Calculated properties

- amorphous Al2SiO5, reaction Al-O + NH3 → Al-NH2 + H-O of one molecule with one Al-O bond, at one 1.72 Å bond picked for a low transition state and for a low product, with the attacked Al bonded to 4 O, and the leaving O to 2 Al at an angle of 169° to the bond: r2SCAN on r2SCAN+rVV10 geometries (remark: barely checked against measurements; a learned potential made the glass; other bonds change too; probably about 0.2 eV too low, to judge by coupled cluster on molecules; the search is unsure in glasses with a metal; includes the molecule's move from another atom, where it may react more easily; the attacked bond doesn't fully break) activation barrier (from the molecule's lowest state beside the bond) 1.41 eV
- cubic Al4Sb3As (P-43m, cubic), chlorine substitutional on antimony (Cl_Sb), ordered phase of the alloy, optimal growth conditions for incorporation, chemical potentials of -2.47 eV (Cl) and -0.48 eV (Sb) relative to their elemental references: r2SCAN+rVV10 with HSE06 band edges (remark: the defect may not keep this charge in a larger cell; not checked against measurements) formation energy with Fermi level at valence band top (charge -1) 4.24 eV
- isolated slab with 8 metal-atom layers built from bulk non-polar Pbcn Hf0.5Zr0.5O2 in the (101) orientation, indexed with a = 4.9 Å, b = 5.7 Å, c = 5.2 Å, alternating Hf/Zr layers, coverage of 2 H2O per 41 Å² surface cell on each side: LDA on r2SCAN+rVV10 geometries (remark: not checked against measurements; it may have no barrier to the lower form; sensitive to the arrangement of H; only metastable) magnitude of the difference between its faces' vacuum levels 0.12 eV
- tetragonal SrTiO3, gold substitutional on titanium (Au_Ti), charge 0, spin 1/2, about C1 symmetry, nucleus: O with 1 Ti at 1.95 Å, 1 Au at 1.99 Å and 3 Sr at 2.63 to 2.81 Å, 1.99 Å from the atom with the most spin: r2SCAN on HSE06 geometries (remark: this charge is never the stable one; some of the distortion may be the host's own; in a test radical the isotropic part was over 25% off the all-electron value) isotropic ¹⁷O hyperfine coupling a -15.1 MHz, axial ¹⁷O hyperfine coupling b (A∥ = a + 2b) -4.47 MHz
- fluorinated β-Ga2O3(010), with 2.9 terminal F and 8.7 bridging F per nm², band of the antisymmetric Ga-F stretch of F bonded to two Ga (4 modes per cell), lateral cell size 1.4 nm²: rev-vdW-DF2 mean length of the stretching bonds 1.867 Å
- silylated amorphous SiO2 at coverages of 2.1 nm⁻² for OSi(CH3)3 and 2.1 nm⁻² for OH, band of the symmetric Si-O stretch of OH bonded to Si (mixed with the bend of OH bonded to Si; one mode per cell), lateral cell size 1.5 nm²: r2SCAN+rVV10 (remark: not checked against measurements; one small patch, and a learned potential made the glass) infrared intensity (per cell, field normal to the surface) 0.9 km/mol
- gaseous SnH(OMe), name: hydrido(methoxo)tin: binary-encounter-Bethe (BEB) theory on G0W0 levels//ωB97X-D3(BJ) (remark: not checked against measurements) total electron-impact ionization cross section at 70 eV 9.77 Å², total electron-impact ionization cross section at 100 eV 9.30 Å², total electron-impact ionization cross section at 200 eV 7.18 Å², total electron-impact ionization cross section at 500 eV 4.14 Å², total electron-impact ionization cross section at 1000 eV 2.49 Å²
- amorphous oxide with a metal composition of In:Ga:Zn = 2:1:3, Zn atom (bonded to 5 O; 3.32 Å from the defect) at two interstitial H from a split H2 (charge 0; as one H on metal and a hydroxyl; the metals nearest to either H are Zn at 1.7 Å, Zn at 1.8 Å, Zn at 2.2 Å, In at 2.6 Å and In at 2.8 Å): r²SCAN (remark: not checked against measurements; a learned potential made the glass; with the core hole its sign may differ) initial-state Zn 1s binding-energy shift (relative to its element's mean in the defect-free film) -0.77 eV, initial-state Zn 1s binding-energy shift (relative to the same atom without the defect) 0.06 eV
- thermal ALD, film: Mo5Si3, starting surface: Mo5Si3(110), Si-terminated, pulse sequence: MoBr4, SiH2I2, doses: 10 Pa for 2 s then 100 Pa for 10 s, with 5 s purges: a mean-field microkinetic model on optB88-vdW//rev-vdW-DF2 (worse than guessing on published processes) (remark: this model missed its lab check; growth from the precursor alone may be false; some by-products' volatility is assumed; no growth of Mo5Si3; that may be false, as this functional puts deposition too far uphill) net Mo growth per cycle (100 °C) 0.00 atoms/nm², net Si growth per cycle (100 °C) 0.00 atoms/nm², net Mo growth per cycle (200 °C) 0.00 atoms/nm², net Si growth per cycle (200 °C) 0.00 atoms/nm², net Mo growth per cycle (300 °C) 0.084 atoms/nm², net Si growth per cycle (300 °C) 0.17 atoms/nm²
- a single W adatom on Cu(111) with Al in a quarter of its top layer: RPBE (remark: the same calculation in r2SCAN+rVV10 missed its lab check on metal adatoms; functionals disagree on its spin; the added element's arrangement is assumed) adsorption energy from the free atom (negative if bound) -2.873 eV
- rutile (TiO2), nickel substitutional on titanium (Ni_Ti), charge +2, spin 1, about Cs symmetry, nucleus: O with 3 Ti at 1.93 to 2.04 Å, 2.75 Å from the atom with the most spin: r2SCAN on HSE06 geometries (remark: a lower, rearranged state exists; the ground state is unsure; in a test radical the isotropic part was over 25% off the all-electron value) isotropic ¹⁷O hyperfine coupling a -6.09 MHz, axial ¹⁷O hyperfine coupling b (A∥ = a + 2b) 2.74 MHz
- indium zinc oxide (amorphous, 2 In per 1 Zn), In atom (bonded to 6 O; 3.37 Å from the defect) at interstitial H (charge -1; as H on metal; nearest metals In at 1.8 Å, In at 2.0 Å, Zn at 2.9 Å, Zn at 3.1 Å and In at 3.4 Å): r²SCAN (remark: not checked against measurements; a learned potential made the glass; usually not the lowest form at this charge; without the cell's charged background, about 0.2 eV higher per unit of positive charge; with the core hole its sign may differ) initial-state In 1s binding-energy shift (relative to its element's mean in the defect-free film) 0.15 eV, initial-state In 1s binding-energy shift (relative to the same atom without the defect) 0.06 eV
- RuCl2(CO)3* → RuCl(CO)3* + Cl* on Ru(0001) precovered with 11.8 Si/nm², simulation cell of 1.02 nm² in the surface plane: harmonic transition-state theory on optB88-vdW//rev-vdW-DF2 (remark: the same calculation in rev-vdW-DF2 missed its lab check on clean surfaces' barriers; the surface itself rearranges; an adsorbed state may be short-lived; it may split as it lands; the layer has a lower arrangement that the search missed; an earlier saddle may be higher; may be too fast, as any rise to the separated fragments isn't counted) log10 of the forward rate constant in s⁻¹ (200 °C) 11.2, log10 of the forward rate constant in s⁻¹ (300 °C) 11.5, log10 of the forward rate constant in s⁻¹ (400 °C) 11.7
- the reaction SiHCl3* → SiHCl2* + Cl* on Si-terminated tetragonal MoSi2(112) precovered with 6.5 Br per nm², 1.24 nm² cell: RPBE//rev-vdW-DF2 (remark: the surface itself rearranges; the layer rearranges into a lower form than its reference; the layer has a lower arrangement that the search missed; the barrier may be too high, as the path starts above the reactants' lowest state; counts from the reactant's rearranged layer; the top may be too high, as its layer is in a higher form than the reactant's; the reactant is unbound in this method, so this means little) activation barrier from the adsorbed reactant 3.62 eV
- acetylacetone (enol) adsorbed on bare amorphous Al2O3, coverage 0.90 per nm², reacted: split into C5H7O2 (on Al) and H (on O), 1 O-H bond opened: RPBE-D3//r2SCAN+rVV10 (remark: not checked against measurements; one small patch, and a learned potential made the glass; other products may be lower) reactive adsorption energy from the gas (negative if exothermic) -2.65 eV
- 4H-SiC, complex of a phosphorus substitutional on carbon and a magnesium substitutional on silicon (P_C–Mg_Si), 4H polytype, charge +1, spin 1, on the quasi-cubic site of C and the quasi-cubic site of Si, about Cs symmetry, nucleus: C with 4 Si at 1.87 to 1.90 Å, 2.85 Å from the atom with the most spin, mean of 2 alike: HSE06 isotropic ¹³C hyperfine coupling a 5.67 MHz, axial ¹³C hyperfine coupling b (A∥ = a + 2b) 2.77 MHz, net spin on the atom (in its Voronoi cell) 0.049 electrons, net s spin on the atom (in its PAW sphere) 0.003 electrons, net p spin on the atom (in its PAW sphere) 0.029 electrons